{"compound": "Ag6InSn intermetallic", "space_group": "Pmm2, No. 25", "system": "point defect Hg_{In}, 1 in 4", "method": "AM05", "electronic density of states near the Fermi level (within about 0.4 eV) [states/eV per atom]": 0.312}